At the HSE06 level, Cu<sub>C</sub> in silicon carbodiimide nitride (Aea2) (remark: this method missed its lab check on levels) shows a FWHM at room temperature of the luminescence from hole capture by a centre of charge -2 of 0.66 eV.